Relaxed structures from a DFT study of the ligand transfer F* + Hhfac → hfac* + HF, which hands hfac to a top Sn atom (originally bonded to 5 O and 1 F) on fluorinated rutile SnO2(110), with 9.3 F per nm²

They can include metastable forms and reference structures, such as a clean host or a free molecule. Learned potentials proposed many of the starting structures, and made any amorphous part.

A slab (C5F30H2O86Sn48), relaxed in r2SCAN+rVV10 with the first 78 atoms held:
171
Lattice="11.7086 0 0 4.0184 10.9974 0 0 0 32.5" pbc="T T F"
F 2.622 1.834 6.001
F 5.241 3.667 6.001
F 7.865 5.499 6.001
F 10.487 7.33 6.001
F 13.108 9.16 6.001
F 4.019 10.996 6
F 7.162 0.92 6.77
F 9.783 2.751 6.77
F 12.404 4.586 6.769
F 3.317 6.419 6.77
F 5.939 8.251 6.77
F 8.559 10.085 6.769
Sn 11.705 0.003 7.896
Sn 2.618 1.837 7.897
Sn 5.239 3.67 7.898
Sn 7.86 5.502 7.898
Sn 10.481 7.336 7.897
Sn 13.102 9.168 7.897
O 9.626 0.187 8.003
O 4.697 1.655 8.011
O 12.247 2.02 8.004
O 7.318 3.487 8.01
O 3.159 3.853 8.006
O 9.939 5.321 8.011
O 5.781 5.686 8.006
O 12.56 7.154 8.012
O 8.402 7.519 8.005
O 3.473 8.987 8.01
O 11.023 9.352 8.005
O 6.094 10.82 8.011
Sn 5.851 0.004 8.1
Sn 8.472 1.837 8.101
Sn 11.093 3.67 8.098
Sn 13.714 5.503 8.1
Sn 4.627 7.336 8.1
Sn 7.248 9.169 8.099
O 7.161 0.921 9.353
O 9.782 2.755 9.352
O 12.402 4.587 9.352
O 3.316 6.42 9.352
O 5.937 8.254 9.352
O 8.558 10.087 9.352
O 11.704 0.006 9.982
O 2.617 1.838 9.983
O 5.239 3.671 9.983
O 7.86 5.503 9.983
O 10.481 7.336 9.983
O 13.102 9.17 9.983
Sn 1.308 0.92 11.277
Sn 3.929 2.753 11.277
Sn 6.55 4.586 11.278
Sn 9.171 6.419 11.278
Sn 11.792 8.252 11.277
Sn 14.413 10.085 11.277
O 9.217 0.772 11.363
Sn 7.162 0.921 11.416
O 5.106 1.071 11.364
O 11.839 2.604 11.364
Sn 9.783 2.753 11.415
O 7.727 2.903 11.363
O 2.751 4.437 11.364
Sn 12.404 4.586 11.414
O 10.348 4.736 11.364
O 5.373 6.27 11.362
Sn 3.317 6.42 11.415
O 12.969 6.569 11.362
O 7.994 8.103 11.363
Sn 5.938 8.252 11.415
O 3.882 8.402 11.363
O 10.614 9.936 11.362
Sn 8.559 10.085 11.415
O 6.503 10.235 11.362
O 11.706 0.004 12.594
O 2.618 1.837 12.595
O 5.239 3.671 12.595
O 7.86 5.504 12.595
O 10.482 7.336 12.595
O 13.102 9.169 12.594
O 7.16 0.92 13.452
O 9.784 2.755 13.452
O 12.406 4.587 13.453
O 3.318 6.417 13.454
O 5.94 8.251 13.455
O 8.557 10.084 13.454
Sn 11.702 0.001 14.639
Sn 2.619 1.837 14.627
Sn 5.24 3.67 14.632
Sn 7.861 5.503 14.632
Sn 10.482 7.336 14.629
Sn 13.106 9.171 14.639
O 9.647 0.155 14.676
O 4.675 1.688 14.68
O 12.27 1.983 14.692
O 7.296 3.52 14.682
O 3.184 3.82 14.686
O 9.917 5.353 14.683
O 5.805 5.652 14.688
O 12.538 7.189 14.69
O 8.425 7.485 14.686
O 3.451 9.017 14.676
O 11.049 9.319 14.691
O 6.069 10.852 14.693
Sn 5.85 0.003 14.769
Sn 8.472 1.837 14.763
Sn 11.096 3.67 14.768
Sn 13.716 5.504 14.773
Sn 4.628 7.336 14.771
Sn 7.247 9.168 14.774
O 7.163 0.923 16.061
O 9.78 2.752 16.059
O 12.405 4.585 16.062
O 3.316 6.426 16.068
O 5.934 8.253 16.068
O 8.56 10.086 16.064
O 2.628 1.837 16.686
O 5.245 3.664 16.696
O 7.863 5.498 16.695
O 10.479 7.332 16.689
O 13.118 9.179 16.707
O 15.703 10.986 16.706
Sn 1.312 0.918 17.919
Sn 3.931 2.753 17.948
Sn 6.55 4.586 17.947
Sn 9.172 6.417 17.947
Sn 11.793 8.246 17.93
O 5.082 1.101 18.038
O 11.863 2.57 18.022
O 7.708 2.935 18.047
O 2.778 4.401 18.036
O 10.328 4.768 18.036
O 5.394 6.235 18.035
O 12.947 6.59 18.034
O 8.024 8.069 18.025
O 10.641 9.907 18.045
Sn 14.405 10.085 18.015
O 6.484 10.262 18.04
O 9.232 0.742 18.062
Sn 7.158 0.921 18.14
Sn 9.787 2.755 18.136
Sn 12.408 4.581 18.148
O 3.863 8.438 18.082
Sn 3.316 6.42 18.155
Sn 5.943 8.249 18.154
Sn 8.561 10.081 18.15
F 0.028 0.04 19.27
F 2.614 1.835 19.265
F 5.243 3.668 19.278
F 7.861 5.5 19.277
F 10.483 7.333 19.27
F 13.079 9.108 19.279
F 7.105 0.973 20.048
F 9.814 2.792 20.039
F 12.407 4.562 20.047
F 6.024 8.2 20.048
F 8.565 10.085 20.049
F 3.321 6.388 20.052
O 9.622 0.064 21.095
F 3.744 9.183 21.301
H 8.414 1.39 21.523
F 5.092 10.821 21.783
C 10.446 0.226 21.996
C 3.929 10.224 22.108
O 8.295 2.085 22.217
C 10.404 1.268 22.966
C 9.34 2.118 22.994
F 9.079 4.416 23.386
F 4.045 9.773 23.364
H 11.194 1.373 23.693
C 9.238 3.244 24.01
F 8.182 3.054 24.811
F 10.333 3.319 24.771

A slab (C5F30H2O86Sn48), relaxed in r2SCAN+rVV10 with the first 78 atoms held:
171
Lattice="11.7086 0 0 4.0184 10.9974 0 0 0 32.5" pbc="T T F"
F 2.622 1.834 6.001
F 5.241 3.667 6.001
F 7.865 5.499 6.001
F 10.487 7.33 6.001
F 13.108 9.16 6.001
F 4.019 10.996 6
F 7.162 0.92 6.77
F 9.783 2.751 6.77
F 12.404 4.586 6.769
F 3.317 6.419 6.77
F 5.939 8.251 6.77
F 8.559 10.085 6.769
Sn 11.705 0.003 7.896
Sn 2.618 1.837 7.897
Sn 5.239 3.67 7.898
Sn 7.86 5.502 7.898
Sn 10.481 7.336 7.897
Sn 13.102 9.168 7.897
O 9.626 0.187 8.003
O 4.697 1.655 8.011
O 12.247 2.02 8.004
O 7.318 3.487 8.01
O 3.159 3.853 8.006
O 9.939 5.321 8.011
O 5.781 5.686 8.006
O 12.56 7.154 8.012
O 8.402 7.519 8.005
O 3.473 8.987 8.01
O 11.023 9.352 8.005
O 6.094 10.82 8.011
Sn 5.851 0.004 8.1
Sn 8.472 1.837 8.101
Sn 11.093 3.67 8.098
Sn 13.714 5.503 8.1
Sn 4.627 7.336 8.1
Sn 7.248 9.169 8.099
O 7.161 0.921 9.353
O 9.782 2.755 9.352
O 12.402 4.587 9.352
O 3.316 6.42 9.352
O 5.937 8.254 9.352
O 8.558 10.087 9.352
O 11.704 0.006 9.982
O 2.617 1.838 9.983
O 5.239 3.671 9.983
O 7.86 5.503 9.983
O 10.481 7.336 9.983
O 13.102 9.17 9.983
Sn 1.308 0.92 11.277
Sn 3.929 2.753 11.277
Sn 6.55 4.586 11.278
Sn 9.171 6.419 11.278
Sn 11.792 8.252 11.277
Sn 14.413 10.085 11.277
O 9.217 0.772 11.363
Sn 7.162 0.921 11.416
O 5.106 1.071 11.364
O 11.839 2.604 11.364
Sn 9.783 2.753 11.415
O 7.727 2.903 11.363
O 2.751 4.437 11.364
Sn 12.404 4.586 11.414
O 10.348 4.736 11.364
O 5.373 6.27 11.362
Sn 3.317 6.42 11.415
O 12.969 6.569 11.362
O 7.994 8.103 11.363
Sn 5.938 8.252 11.415
O 3.882 8.402 11.363
O 10.614 9.936 11.362
Sn 8.559 10.085 11.415
O 6.503 10.235 11.362
O 11.706 0.004 12.594
O 2.618 1.837 12.595
O 5.239 3.671 12.595
O 7.86 5.504 12.595
O 10.482 7.336 12.595
O 13.102 9.169 12.594
O 7.159 0.921 13.456
O 9.782 2.755 13.454
O 12.405 4.588 13.456
O 3.316 6.42 13.457
O 5.937 8.254 13.456
O 8.557 10.087 13.456
Sn 11.705 0.006 14.629
Sn 2.618 1.839 14.631
Sn 5.239 3.672 14.632
Sn 7.86 5.505 14.632
Sn 10.481 7.337 14.633
Sn 13.1 9.169 14.629
O 9.648 0.155 14.686
O 4.674 1.689 14.693
O 12.271 1.989 14.685
O 7.295 3.522 14.691
O 3.183 3.821 14.69
O 9.916 5.354 14.691
O 5.805 5.653 14.691
O 12.535 7.185 14.69
O 8.425 7.486 14.691
O 3.449 9.021 14.692
O 11.044 9.318 14.686
O 6.071 10.854 14.692
Sn 5.85 0.004 14.773
Sn 8.471 1.837 14.767
Sn 11.095 3.672 14.767
Sn 13.714 5.504 14.775
Sn 4.626 7.337 14.773
Sn 7.248 9.17 14.773
O 7.164 0.922 16.07
O 9.784 2.756 16.063
O 12.401 4.584 16.076
O 3.318 6.416 16.071
O 5.94 8.25 16.07
O 8.561 10.083 16.072
O 11.701 0.016 16.691
O 2.613 1.849 16.697
O 5.241 3.674 16.699
O 7.863 5.505 16.701
O 10.48 7.333 16.704
O 13.089 9.171 16.689
Sn 1.309 0.923 17.945
Sn 3.931 2.758 17.948
Sn 6.549 4.592 17.949
Sn 14.408 10.083 17.931
O 9.244 0.746 18.048
O 5.087 1.108 18.048
Sn 9.168 6.422 17.956
Sn 11.789 8.253 17.957
O 3.855 8.434 18.03
O 6.48 10.271 18.034
O 11.853 2.569 18.068
Sn 9.781 2.755 18.138
O 7.711 2.943 18.054
O 2.775 4.408 18.062
O 10.316 4.76 18.079
O 5.396 6.242 18.058
O 12.944 6.6 18.052
O 8.012 8.072 18.065
O 10.634 9.907 18.063
Sn 7.161 0.922 18.151
Sn 12.405 4.588 18.161
Sn 3.315 6.424 18.155
Sn 5.932 8.259 18.154
Sn 8.556 10.089 18.156
F 2.627 1.835 19.274
F 5.244 3.671 19.282
F 7.858 5.503 19.288
F 10.477 7.332 19.285
F 13.102 9.179 19.253
F 4.03 10.969 19.258
F 7.196 0.97 20.053
F 9.762 2.681 20.07
F 12.392 4.577 20.06
F 3.329 6.451 20.056
F 5.896 8.295 20.055
F 8.532 10.116 20.055
H 9.707 1.235 21.055
F 0.649 1.729 21.212
O 9.809 0.298 21.331
O 13.401 8.571 21.831
C 10.883 0.091 22.067
C 11.744 1.317 22.343
C 14.469 8.679 22.39
F 4.619 7.198 22.62
C 15.26 9.879 22.557
F 10.974 2.327 22.767
F 2.642 6.34 22.868
C 3.378 7.417 23.072
H 4.467 9.808 23.123
F 0.977 1.086 23.252
F 3.46 7.637 24.4

A slab (C5F29HO86Sn48), relaxed in r2SCAN+rVV10 with the first 78 atoms held:
169
Lattice="11.7086 0 0 4.0184 10.9974 0 0 0 32.5" pbc="T T F"
F 2.622 1.834 6.001
F 5.241 3.667 6.001
F 7.865 5.499 6.001
F 10.487 7.33 6.001
F 13.108 9.16 6.001
F 4.019 10.996 6
F 7.162 0.92 6.77
F 9.783 2.751 6.77
F 12.404 4.586 6.769
F 3.317 6.419 6.77
F 5.939 8.251 6.77
F 8.559 10.085 6.769
Sn 11.705 0.003 7.896
Sn 2.618 1.837 7.897
Sn 5.239 3.67 7.898
Sn 7.86 5.502 7.898
Sn 10.481 7.336 7.897
Sn 13.102 9.168 7.897
O 9.626 0.187 8.003
O 4.697 1.655 8.011
O 12.247 2.02 8.004
O 7.318 3.487 8.01
O 3.159 3.853 8.006
O 9.939 5.321 8.011
O 5.781 5.686 8.006
O 12.56 7.154 8.012
O 8.402 7.519 8.005
O 3.473 8.987 8.01
O 11.023 9.352 8.005
O 6.094 10.82 8.011
Sn 5.851 0.004 8.1
Sn 8.472 1.837 8.101
Sn 11.093 3.67 8.098
Sn 13.714 5.503 8.1
Sn 4.627 7.336 8.1
Sn 7.248 9.169 8.099
O 7.161 0.921 9.353
O 9.782 2.755 9.352
O 12.402 4.587 9.352
O 3.316 6.42 9.352
O 5.937 8.254 9.352
O 8.558 10.087 9.352
O 11.704 0.006 9.982
O 2.617 1.838 9.983
O 5.239 3.671 9.983
O 7.86 5.503 9.983
O 10.481 7.336 9.983
O 13.102 9.17 9.983
Sn 1.308 0.92 11.277
Sn 3.929 2.753 11.277
Sn 6.55 4.586 11.278
Sn 9.171 6.419 11.278
Sn 11.792 8.252 11.277
Sn 14.413 10.085 11.277
O 9.217 0.772 11.363
Sn 7.162 0.921 11.416
O 5.106 1.071 11.364
O 11.839 2.604 11.364
Sn 9.783 2.753 11.415
O 7.727 2.903 11.363
O 2.751 4.437 11.364
Sn 12.404 4.586 11.414
O 10.348 4.736 11.364
O 5.373 6.27 11.362
Sn 3.317 6.42 11.415
O 12.969 6.569 11.362
O 7.994 8.103 11.363
Sn 5.938 8.252 11.415
O 3.882 8.402 11.363
O 10.614 9.936 11.362
Sn 8.559 10.085 11.415
O 6.503 10.235 11.362
O 11.706 0.004 12.594
O 2.618 1.837 12.595
O 5.239 3.671 12.595
O 7.86 5.504 12.595
O 10.482 7.336 12.595
O 13.102 9.169 12.594
O 7.158 0.921 13.454
O 9.782 2.756 13.453
O 12.405 4.589 13.452
O 3.317 6.417 13.454
O 5.941 8.252 13.453
O 8.559 10.085 13.455
Sn 11.7 0.001 14.642
Sn 2.617 1.839 14.626
Sn 5.239 3.669 14.631
Sn 7.861 5.502 14.63
Sn 10.481 7.338 14.626
Sn 13.108 9.173 14.642
O 9.646 0.158 14.67
O 4.674 1.687 14.682
O 12.268 1.984 14.693
O 7.295 3.52 14.683
O 3.184 3.82 14.684
O 9.917 5.354 14.682
O 5.806 5.651 14.69
O 12.538 7.19 14.7
O 8.424 7.484 14.686
O 3.451 9.017 14.673
O 11.051 9.32 14.693
O 6.068 10.853 14.698
Sn 5.853 0.006 14.773
Sn 8.469 1.835 14.764
Sn 11.093 3.671 14.766
Sn 13.715 5.504 14.773
Sn 4.628 7.336 14.768
Sn 7.248 9.17 14.773
O 7.162 0.93 16.073
O 9.77 2.759 16.063
O 12.406 4.576 16.06
O 3.321 6.42 16.065
O 5.935 8.252 16.065
O 8.567 10.082 16.065
O 2.63 1.842 16.685
O 5.248 3.658 16.695
O 7.871 5.485 16.695
O 10.468 7.338 16.684
O 13.122 9.201 16.711
O 15.689 10.994 16.71
Sn 1.315 0.915 17.911
Sn 6.545 4.596 17.941
Sn 9.171 6.418 17.949
Sn 11.797 8.242 17.909
O 11.857 2.567 18.037
Sn 3.93 2.752 17.953
O 2.778 4.4 18.04
O 10.328 4.772 18.028
O 5.394 6.245 18.037
O 12.945 6.582 18.008
O 8.016 8.062 18.033
O 10.648 9.91 18.041
O 6.5 10.264 18.015
O 9.23 0.753 18.074
O 5.089 1.101 18.055
Sn 9.788 2.765 18.133
O 7.692 2.929 18.116
Sn 12.41 4.578 18.146
Sn 3.312 6.423 18.15
O 3.856 8.438 18.065
Sn 8.565 10.074 18.148
Sn 14.407 10.093 18.05
Sn 7.159 0.916 18.164
Sn 5.935 8.26 18.15
F 2.612 1.831 19.261
F 5.233 3.699 19.265
F 7.859 5.501 19.278
F 10.49 7.338 19.261
F 13.088 9.048 19.269
F 4.122 10.982 19.267
F 9.786 2.848 20.042
F 12.394 4.581 20.045
F 3.306 6.402 20.047
F 5.955 8.255 20.048
F 8.566 10.034 20.048
O 7.06 0.701 20.151
O 13.742 10.979 20.787
F 4.85 1.743 21.082
C 7.179 1.3 21.299
C 9.554 0.793 21.677
F 11.898 1.194 21.773
C 5.929 2.02 21.824
F 6.114 3.355 21.801
C 8.284 1.338 22.084
C 10.782 1.267 22.496
F 10.637 2.525 22.927
H 8.224 1.871 23.024
F 5.666 1.674 23.086
F 10.923 0.475 23.573

A slab (C5F30H2O86Sn48), relaxed in r2SCAN+rVV10 with the first 78 atoms held:
171
Lattice="11.7086 0 0 4.0184 10.9974 0 0 0 32.5" pbc="T T F"
F 2.622 1.834 6.001
F 5.241 3.667 6.001
F 7.865 5.499 6.001
F 10.487 7.33 6.001
F 13.108 9.16 6.001
F 4.019 10.996 6
F 7.162 0.92 6.77
F 9.783 2.751 6.77
F 12.404 4.586 6.769
F 3.317 6.419 6.77
F 5.939 8.251 6.77
F 8.559 10.085 6.769
Sn 11.705 0.003 7.896
Sn 2.618 1.837 7.897
Sn 5.239 3.67 7.898
Sn 7.86 5.502 7.898
Sn 10.481 7.336 7.897
Sn 13.102 9.168 7.897
O 9.626 0.187 8.003
O 4.697 1.655 8.011
O 12.247 2.02 8.004
O 7.318 3.487 8.01
O 3.159 3.853 8.006
O 9.939 5.321 8.011
O 5.781 5.686 8.006
O 12.56 7.154 8.012
O 8.402 7.519 8.005
O 3.473 8.987 8.01
O 11.023 9.352 8.005
O 6.094 10.82 8.011
Sn 5.851 0.004 8.1
Sn 8.472 1.837 8.101
Sn 11.093 3.67 8.098
Sn 13.714 5.503 8.1
Sn 4.627 7.336 8.1
Sn 7.248 9.169 8.099
O 7.161 0.921 9.353
O 9.782 2.755 9.352
O 12.402 4.587 9.352
O 3.316 6.42 9.352
O 5.937 8.254 9.352
O 8.558 10.087 9.352
O 11.704 0.006 9.982
O 2.617 1.838 9.983
O 5.239 3.671 9.983
O 7.86 5.503 9.983
O 10.481 7.336 9.983
O 13.102 9.17 9.983
Sn 1.308 0.92 11.277
Sn 3.929 2.753 11.277
Sn 6.55 4.586 11.278
Sn 9.171 6.419 11.278
Sn 11.792 8.252 11.277
Sn 14.413 10.085 11.277
O 9.217 0.772 11.363
Sn 7.162 0.921 11.416
O 5.106 1.071 11.364
O 11.839 2.604 11.364
Sn 9.783 2.753 11.415
O 7.727 2.903 11.363
O 2.751 4.437 11.364
Sn 12.404 4.586 11.414
O 10.348 4.736 11.364
O 5.373 6.27 11.362
Sn 3.317 6.42 11.415
O 12.969 6.569 11.362
O 7.994 8.103 11.363
Sn 5.938 8.252 11.415
O 3.882 8.402 11.363
O 10.614 9.936 11.362
Sn 8.559 10.085 11.415
O 6.503 10.235 11.362
O 11.706 0.004 12.594
O 2.618 1.837 12.595
O 5.239 3.671 12.595
O 7.86 5.504 12.595
O 10.482 7.336 12.595
O 13.102 9.169 12.594
O 7.167 0.916 13.453
O 9.79 2.747 13.453
O 12.409 4.583 13.454
O 3.318 6.416 13.456
O 5.938 8.25 13.456
O 8.56 10.079 13.452
Sn 0 0.001 14.63
Sn 2.62 1.834 14.627
Sn 5.246 3.67 14.639
Sn 7.858 5.498 14.643
Sn 10.483 7.332 14.63
Sn 13.103 9.165 14.63
O 9.652 0.151 14.691
O 4.677 1.687 14.684
O 12.273 1.985 14.695
O 7.3 3.516 14.672
O 3.187 3.816 14.703
O 9.914 5.352 14.684
O 5.805 5.652 14.685
O 12.538 7.184 14.682
O 8.426 7.483 14.703
O 3.451 9.017 14.685
O 11.046 9.315 14.69
O 6.073 10.85 14.675
Sn 5.852 0.002 14.76
Sn 8.477 1.836 14.768
Sn 11.095 3.67 14.768
Sn 13.716 5.501 14.774
Sn 4.628 7.334 14.773
Sn 7.247 9.166 14.769
O 7.156 0.923 16.058
O 9.775 2.769 16.064
O 12.394 4.594 16.065
O 3.318 6.421 16.069
O 5.941 8.252 16.072
O 8.551 10.1 16.06
O 2.632 1.809 16.69
O 5.274 3.662 16.706
O 7.85 5.48 16.715
O 10.491 7.321 16.694
O 13.103 9.157 16.694
O 4.038 10.979 16.692
Sn 1.31 0.916 17.947
Sn 3.929 2.753 17.921
Sn 9.172 6.417 17.937
Sn 11.795 8.243 17.949
Sn 14.421 10.075 17.937
O 9.264 0.735 17.965
O 11.869 2.566 18.028
O 2.761 4.399 18.009
Sn 6.556 4.572 18.027
O 10.619 9.883 18.023
Sn 7.185 0.899 18.129
O 5.107 1.104 18.091
Sn 9.792 2.743 18.147
O 7.705 2.914 18.089
O 10.322 4.757 18.066
O 5.404 6.233 18.058
O 12.949 6.598 18.056
O 8.03 8.088 18.058
O 3.864 8.425 18.055
Sn 8.558 10.09 18.137
O 6.488 10.266 18.061
Sn 12.403 4.584 18.151
Sn 3.322 6.405 18.154
Sn 5.942 8.244 18.156
F 11.702 0.005 19.276
F 2.63 1.829 19.271
F 5.13 3.715 19.261
F 7.874 5.565 19.283
F 10.481 7.334 19.278
F 13.103 9.174 19.272
F 7.404 0.66 20.004
F 9.819 2.648 20.048
F 12.412 4.557 20.05
F 3.318 6.396 20.052
F 5.961 8.27 20.056
F 8.538 10.182 20.07
O 7.009 3.589 20.957
H 4.846 0.57 21.116
O 5.275 1.4 21.416
F 9.146 4.925 21.76
C 7.528 3.176 21.975
F 10.529 9.844 22.259
C 6.153 1.166 22.369
C 8.733 3.959 22.573
C 7.148 2.01 22.729
F 9.762 3.146 22.84
C 10.035 10.809 23.055
F 8.742 10.526 23.274
H 7.752 1.74 23.583
F 8.348 4.524 23.735
F 10.681 10.758 24.218
